{"formula": "amorphous HfO₂ with 6.7 OH/nm²", "case": "reaction O-H* + HfCp(OMe)3 → O-Hf(OMe)3* + CpH (HfCp(OMe)3 = (cyclopentadienyl)trimethoxohafnium) at a full inhibitor layer of acetic acid (bound by AcOH + OH* → C2H3O2* + H2O; 6.7 per nm²), less one molecule per cell,, in-plane cell area 1.19 nm²", "xc": "rev-vdW-DF2//r2SCAN+rVV10", "remark": "not checked against measurements; a surface atom is drawn up, over an unknown barrier; one patch of a glass that a learned potential made", "ΔE_r for forming the adsorbed products from the non-interacting reactants [eV]": -0.33, "ΔE, separated reactants → separated products [eV]": -0.21}
{"formula": "bare Co(0001)", "case": "reaction MoO2Cl2 → MoOCl2* + O* at a full inhibitor layer of butylphosphonic acid (bound by BuPO3H2 → PC4H10O3* + ½ H2; 5.4 per nm²), less one molecule per cell,, 1.47 nm² cell, gas at 10 Pa", "xc": "transition-state theory on rev-vdW-DF2//r2SCAN+rVV10", "remark": "not checked against measurements; from a constrained structure, not a true saddle; the inhibitors move aside, over an unknown barrier; the top may be a constrained point on the way into the layer; with estimated vibrations", "log10 k_fwd (k_fwd in s⁻¹, adsorbed reactant) at 400 °C": 3.8}
{"formula": "clean (110) facet of Cu", "case": "reaction MoCl5 → MoCl4* + Cl* at a full inhibitor layer of butanethiol (bound by BuSH → C4H9S* + ½ H2; 5.6 per nm²), less one molecule per cell,, surface cell area 1.08 nm², p = 10 Pa", "xc": "transition-state theory on rev-vdW-DF2//r2SCAN+rVV10", "remark": "not checked against measurements; from a constrained structure, not a true saddle; the adsorbed precursor is ionized, so this holds only at about one per cell; the inhibitors move aside, over an unknown barrier; the top may be a constrained point on the way into the layer; with estimated vibrations", "log10 of the net rate per site in s⁻¹ at 250 °C, ignoring competing reactions": 4.1, "log10 of the net rate per site in s⁻¹ at 400 °C, ignoring competing reactions": 2.7, "log10 of the net rate per site in s⁻¹ at 550 °C, ignoring competing reactions": -0.2}
{"formula": "H-terminated Si(110) (one H per top-layer Si atom) vs. amorphous SiO₂ with 4.1 OH/nm²", "case": "initial uptake of RuO4 with no inhibitor, P_prec = 10 Pa", "xc": "transition-state theory on optB88-vdW//r2SCAN+rVV10 (no better than guessing on published processes)", "remark": "r2SCAN+rVV10 missed its lab check on sticking probabilities; first steps on ideal surfaces, not a film's selectivity; one patch of a glass that a learned potential made; the limits are for a further step that takes 1 s or no time; the slab has a lower form; this approach missed its lab check on selectivity; uptake on H-terminated Si(110) may be too low", "log10(r_H:Si(110) / r_SiO₂), lower limit, at 150 °C": 9.4, "log10(r_H:Si(110) / r_SiO₂), lower limit, at 250 °C": 7.9, "log10(r_H:Si(110) / r_SiO₂), lower limit, at 350 °C": 6.9, "upper limit of log₁₀ of R(H:Si(110))/R(SiO₂) at T = 150 °C": 21.5, "upper limit of log₁₀ of R(H:Si(110))/R(SiO₂) at T = 250 °C": 20.0, "upper limit of log₁₀ of R(H:Si(110))/R(SiO₂) at T = 350 °C": 18.9}
{"formula": "methylated amorphous SiO2 (a model of SiOCH), with 2.8 Si-CH3 and 1.4 OH per nm²", "case": "bis(cyclopentadienyl)nickel adsorbed, 1.45 nm² cell", "xc": "ωB97M-V//r2SCAN+rVV10", "remark": "not checked against measurements; one patch of a glass that a learned potential made; the slab may have a lower form", "adsorption energy of the intact molecule, negative when bound [eV]": -0.69}
{"formula": "H-terminated Si(110) (one H per top-layer Si atom)", "case": "reaction RuCp2 → Ru(C5H5)* + C5H5* (opening one of the surface's Si-Si bonds; RuCp2 = bis(cyclopentadienyl)ruthenium), in-plane cell area 1.25 nm²", "xc": "r2SCAN+rVV10", "remark": "this method missed its lab check on barriers; from a constrained structure, not a true saddle", "E_a from the adsorbed state [eV]": 3.36, "ΔE‡ relative to the separated reactants [eV]": 2.94}
{"formula": "bare NiSi(010), in the setting Pnma, whose b is the shortest axis", "case": "tetrakis(dimethylamido)hafnium adsorbed, 1.13 nm² cell", "xc": "transition-state theory on rev-vdW-DF2//r2SCAN+rVV10", "remark": "not checked against measurements; crowded by its periodic images; the slab has a lower form", "Arrhenius E_a for molecular desorption at 250 °C [eV]": 2.88, "log10 k_des (k_des in s⁻¹) for desorption of the intact molecule at 150 °C": -9.8, "log10 k_des (k_des in s⁻¹) for desorption of the intact molecule at 250 °C": -3.2, "log10 k_des (k_des in s⁻¹) for desorption of the intact molecule at 350 °C": 1.2, "log10 k_des (k_des in s⁻¹) for desorption of the intact molecule at 450 °C": 4.4}
{"formula": "bare TiN(100)", "case": "reaction [C2H6N]* + Mo(cht)(CO)3 → [C2H6N]Mo(cht)(CO)2* + CO (Mo(cht)(CO)3 = tricarbonyl(cycloheptatriene)molybdenum) at a full inhibitor layer of bis(dimethylamino)dimethylsilane (bound by SiMe2(NMe2)2 → SiC4H12N* + C2H6N*; 1.1 per nm²), less one molecule per cell,, 1.78 nm² cell, gas at 10 Pa", "xc": "transition-state theory on optB88-vdW//r2SCAN+rVV10", "remark": "not checked against measurements; a spectator ligand has slipped on or left its metal; an unconfirmed saddle; other bonds change too; with estimated vibrations", "log10 of the net rate per site in s⁻¹ at 150 °C, ignoring competing reactions": -19.3, "log10 of the net rate per site in s⁻¹ at 250 °C, ignoring competing reactions": -13.1, "log10 of the net rate per site in s⁻¹ at 350 °C, ignoring competing reactions": -9.4}
{"formula": "β-Si3N4(0001) with 6.0 Si-H and 6.0 NH per nm²", "case": "reaction Si-H* + MoCl5 → Si-Cl* + MoHCl4, 1.50 nm² cell", "xc": "r2SCAN+rVV10", "remark": "this method missed its lab check on barriers", "ΔE‡ relative to the separated reactants [eV]": 0.30}
{"formula": "hydroxylated hexagonal La₂O₃(0001) slab with a surface OH concentration of 10.0 nm⁻²", "case": "reaction O-H* + Hf(NMe2)4 → O-Hf(NMe2)3* + HNMe2 (Hf(NMe2)4 = tetrakis(dimethylamido)hafnium) at a full inhibitor layer of butanethiol (bound by BuSH + OH* → C4H9S* + H2O; 5.8 per nm²), surface cell area 1.20 nm², p = 10 Pa", "xc": "transition-state theory on rev-vdW-DF2//r2SCAN+rVV10", "remark": "not checked against measurements; from a constrained structure, not a true saddle; the final products' energy is unknown; the slab has a lower form; the surface has many forms, and lower ones may exist; with estimated vibrations", "log10 of the net rate per site in s⁻¹ at 150 °C, ignoring competing reactions": -138.2, "log10 of the net rate per site in s⁻¹ at 250 °C, ignoring competing reactions": -113.3, "log10 of the net rate per site in s⁻¹ at 350 °C, ignoring competing reactions": -96.4}
{"formula": "clean (110) facet of Mo", "case": "reaction [C4H7O]* + MoF6 → F* + [C4H7O]MoF5* at a full inhibitor layer of butanal (bound by butanal → C4H7O* + ½ H2; 5.9 per nm²), surface cell area 1.54 nm², p = 10 Pa", "xc": "transition-state theory on r2SCAN+rVV10", "remark": "not checked against measurements; each molecule is taken to wait as the bound ion; from a constrained structure, not a true saddle; other bonds change too; the adsorbed precursor is ionized, so this holds only at about one per cell; the top may be a constrained point on the way into the layer; with estimated vibrations", "log10 of the first-order pre-exponential factor for reaction of the adsorbed species in s⁻¹ at 400 °C": 12.7, "log10 k_fwd (k_fwd in s⁻¹, adsorbed reactant) at 400 °C": 2.5}
{"formula": "hydroxylated m-ZrO₂(1̄11) with 4.5 × 10¹⁴ bridging OH/cm²", "case": "reaction O-H* + MoCl5 → O-MoCl4* + HCl at a full inhibitor layer of ethanol (bound by EtOH + OH* → C2H5O* + H2O; 4.5 per nm²), less one molecule per cell,, in-plane cell area 1.33 nm²", "xc": "r2SCAN+rVV10", "transition-state Bader charge of the reacting O atom [e]": -1.10, "transition-state Bader charge of the reacting H atom [e]": 0.64, "transition-state Bader charge of the reacting Mo atom [e]": 2.20, "transition-state Bader charge of the reacting Cl atom [e]": -0.70}
{"formula": "clean silicon (100) with p(2×2) buckled dimers versus amorphous HfO₂ with OH groups at a density of 6.7 nm⁻²", "case": "initial uptake of B2H6 with no inhibitor, P_prec = 10 Pa", "xc": "transition-state theory on r2SCAN+rVV10 (no better than guessing on published processes)", "remark": "this method missed its lab check on sticking probabilities; first steps on ideal surfaces, not a film's selectivity; one patch of a glass that a learned potential made; the limits are for a further step that takes 1 s or no time; this approach missed its lab check on selectivity; uptake on HfO2 may be too low; uptake on bare Si may be too low", "lower bound for the base-10 logarithm of the ratio of uptake rates on clean, unterminated Si versus HfO₂ at 500 °C": 1.7, "lower bound for the base-10 logarithm of the ratio of uptake rates on clean, unterminated Si versus HfO₂ at 600 °C": 0.2, "upper limit of log10 selectivity (ratio of uptake rates) for bare Si over HfO₂ at 500 °C": 3.9, "upper limit of log10 selectivity (ratio of uptake rates) for bare Si over HfO₂ at 600 °C": 3.5}
{"formula": "bare cubic TaN(100), distorted", "case": "full inhibitor layer of butylphosphonic acid (bound by BuPO3H2 → PC4H10O3* + ½ H2), 1.54 nm² cell, 5.2 molecules per nm²", "xc": "RPBE//r2SCAN+rVV10", "remark": "r2SCAN+rVV10 missed its lab check on layers' densities and losses; its electronic state is in doubt; r2SCAN+rVV10's magnetism here may be an artefact", "layer-averaged reaction energy per molecule [eV]": -1.86}
{"formula": "clean (0001) facet of Ru", "case": "reaction Ir(MeCp)(chd) → Ir(MeCp)* + chd* (Ir(MeCp)(chd) = (1,3-cyclohexadiene)(methylcyclopentadienyl)iridium), surface cell area 1.01 nm², p = 10 Pa", "xc": "transition-state theory on optB88-vdW//r2SCAN+rVV10", "remark": "r2SCAN+rVV10 missed its lab check on sticking probabilities; crowded by its periodic images; the adsorbed molecule has a nearly broken bond; the saddle covers only part of the step; with estimated vibrations", "log10 k_fwd (k_fwd in s⁻¹, adsorbed reactant) at 250 °C": 3.1}
{"formula": "OH-terminated wurtzite ZnO(0001) with a bridging hydroxyl density of 5.6 nm⁻²", "case": "reaction O-H* + Ru(EtCp)2 → O-Ru(EtCp)* + EtCpH (Ru(EtCp)2 = bis(ethylcyclopentadienyl)ruthenium), surface cell area 1.08 nm², p = 10 Pa", "xc": "transition-state theory on optB88-vdW//r2SCAN+rVV10", "remark": "r2SCAN+rVV10 missed its lab check on sticking probabilities; a higher saddle may lie on the way; the polar slab has an unscreened field", "log10 of the net rate per site in s⁻¹ at 150 °C, ignoring competing reactions": -9.3, "log10 of the net rate per site in s⁻¹ at 250 °C, ignoring competing reactions": -6.8, "log10 of the net rate per site in s⁻¹ at 350 °C, ignoring competing reactions": -5.7, "log10 of the net rate per site in s⁻¹ at 450 °C, ignoring competing reactions": -5.0}